Formula & Symmetry & Case & Functional & Result \\
\hline
In$_{6}$Se$_{5}$S & - & atomically thin sheet, strained +1.2% along both in-plane axes & DFT (LDA) & electron affinity 4.71 eV \\
B$_{4}$N$_{3}$P & Imm2 & - & GFN1-xTB (tight binding) & calculated VBM–CBM gap 0.49 eV \\